compound	symmetry	system	functional	result
AlNi	Pm-3m, no. 221	step edge parallel to [1-10] between (110) terraces, (4 4 -1) vicinal, 11.4 Å terraces, step height 1 layer, no reconstruction, 2nd-lowest-energy edge termination (PBEsol, midpoint μ), min. CN = 7 at Ni, Al deficit 0.5 atoms/period vs bulk + terraces, mean of Al sites with CN = 10 (r_cut = 2.98 Å)	DFT (PBEsol)	outward displacement from the bulk site (normal to the vicinal surface) 0.08 Å; mean change in its bond lengths from the bulk 0.6 %
AlRu	Pm-3m, no. 221	step (edge ∥ [011]) on the (100) surface (Al termination), for the Ru atom having 10 neighbors in a 3.09 Å radius, one-layer steps separated by 12.6 Å terraces on vicinal (6 -1 1), unreconstructed and stoichiometric, minimum-energy edge termination in PBEsol with chemical potentials halfway between their limits, edge atom with fewest neighbors is Al with 6	DFT (PBEsol)	outward displacement from the bulk site (normal to the vicinal surface) -0.03 Å; mean change in its bond lengths from the bulk -2.0 %; centre of its occupied d states (relative to the Fermi level) -2.13 eV
Cu	Fm-3m, no. 225	step edge parallel to [011] between (100) terraces, vicinal (5 -1 1), 6.3 Å terraces, step height 1 ML, no reconstruction, Cu site with CN = 8 for r_cut = 3.03 Å	DFT (PBEsol)	outward displacement from the bulk site (normal to the vicinal surface) -0.05 Å; mean change in its bond lengths from the bulk -1.0 %; centre of its occupied d states (relative to the Fermi level) -2.44 eV